DFT results

## CrCsSe2 [R3m]
r2SCAN+rVV10 results
average volume per atom: 25.9 Å^3/atom

## Ni7Pd5 [Cmmm]
DFT-r2SCAN results
average volume per atom: 12.6 Å^3/atom

## TiSTe [P2/m]
rVV10 results
average volume per atom: 23.8 Å^3/atom

## double perovskite ScCa2SbO6
DFT-HSE06 results
average volume per atom: 12.1 Å^3/atom

## ZnCd5S4Te2 [Pmm2]
Stillinger-Weber (force field) results
average volume per atom: 26.7 Å^3/atom

## TiMo3Ga2C2 [P3m1]
PET-MAD-S 1.6 (machine-learned potential) results
average volume per atom: 13.3 Å^3/atom

## In3Rh2Sc3 [P-62m]
DFT-PBEsol results
average volume per atom: 19.2 Å^3/atom

## Zn2Pt3 [P4/mmm]
MACE-MPA-0 (machine-learned potential) results
average volume per atom: 14.8 Å^3/atom

## SnCu2Au2Sb [I4mm]
r2SCAN+D3(BJ)-ATM+SOC results
average volume per atom: 18.1 Å^3/atom

## Pd2Ni3Rh [P4/mmm]
DFT-PBEsol results
average volume per atom: 12.5 Å^3/atom

## IrAgRu10Mo2W2 [Imm2]
r2SCAN+D3(BJ)-ATM results
average volume per atom: 14.1 Å^3/atom

## Ca3N2 [R-3c]
DFT-HSE06 results
average volume per atom: 18.1 Å^3/atom

## MgPb5Se3S3 [P4/mmm]
DFT-HSE06 results
average volume per atom: 26.9 Å^3/atom

## Pt2ZrMg3 [Pmc21]
PET-OMat-S (machine-learned potential) results
average volume per atom: 19.0 Å^3/atom

## Ga2AlLi3O6 [Cm]
DFT-r2SCAN results
average volume per atom: 10.5 Å^3/atom

## ordered Ge0.125Si0.875 [C2/m]
DFT-PBEsol results
average volume per atom: 21.7 Å^3/atom

## Ni4MoTa5Ru6 [Fmm2]
DFT-PBEsol results
average volume per atom: 14.1 Å^3/atom

## ordered HfAs0.5P0.5 [R-3m]
DFT-PBEsol results
average volume per atom: 18.3 Å^3/atom

## In16Au2Ag3Ni3 [I222]
DFT-PBEsol results
average volume per atom: 20.2 Å^3/atom

## ordered CdS0.5Te0.5 [I-42d]
DFT-r2SCAN results
average volume per atom: 30.0 Å^3/atom

## LiRbTe [P4/nmm]
r2SCAN+D3(BJ) results
average volume per atom: 31.6 Å^3/atom

## InAgLaMg [F-43m]
DFT-r2SCAN results
average volume per atom: 25.0 Å^3/atom

## Co5Ru4 [I4/mmm]
DFT-HSE06 results
remark: doubtful
average volume per atom: 12.6 Å^3/atom

## Ni6Pt2Co3Fe [Immm]
EAM (force field) results
average volume per atom: 11.3 Å^3/atom

## AlIn5Sb6 [P31m]
DFT-r2SCAN results
average volume per atom: 34.2 Å^3/atom

## ordered Mg0.5Cd0.5Se [P-4m2]
DFT (LDA) results
average volume per atom: 26.7 Å^3/atom

## CaPdCuGa [R3m]
PET-OMAD-S (machine-learned potential) results
average volume per atom: 19.2 Å^3/atom

## Ca3SeC3 [P-6m2]
r2SCAN+D3(BJ)-ATM results
average volume per atom: 18.7 Å^3/atom

## ZnAg2La [R-3m]
DFT-PBEsol results
average volume per atom: 21.8 Å^3/atom

## YWC2 [Pnma]
PET-OMat-S (machine-learned potential) results
average volume per atom: 13.1 Å^3/atom

## BaPdLiZn [R3m]
DFT-PBEsol results
average volume per atom: 23.5 Å^3/atom

## MnTiO4 [P2/c]
DFT-HSE06 results
remark: not the ground state
average volume per atom: 9.6 Å^3/atom